Calculated properties

Compound & Case & Method & Remark & Result \\
\hline
reaction Ru(EtCp)(dmpd)* + O* → Ru(CH3C(CH)CHC(CH2)CH3)(EtCp)* + OH* on Ru(0001) precovered with 5.0 O per nm² & 1.59 nm² cell, dmpd: 2,4-dimethylpentadienyl & harmonic transition-state theory on r2SCAN+rVV10//rev-vdW-DF2 & the same calculation in rev-vdW-DF2 missed its lab check on clean surfaces' barriers; may be too fast, as any rise to the separated fragments isn't counted & log10 k$_{fwd}$ (s⁻¹ per site, unit coverages) at 200 °C 0.8; log10 k$_{fwd}$ (s⁻¹ per site, unit coverages) at 300 °C 2.9; log10 k$_{fwd}$ (s⁻¹ per site, unit coverages) at 400 °C 4.5 \\
the reaction cyclo[C(CH2CH3)CH2CH2CH2CHCH]* → cyclo[C(CH2CH3)CH2CH2CHCHCH]* + H* on Mo(111) & - & harmonic transition-state theory on r2SCAN+rVV10//rev-vdW-DF2 & the same calculation in rev-vdW-DF2 missed its lab check on barriers & lg(k$_{fwd}$/s⁻¹) at 200 °C 11.5; lg(k$_{fwd}$/s⁻¹) at 300 °C 11.7; lg(k$_{fwd}$/s⁻¹) at 400 °C 11.9; base-10 logarithm of the per-site reverse rate constant in s⁻¹ at 300 °C and unit coverages 5.8 \\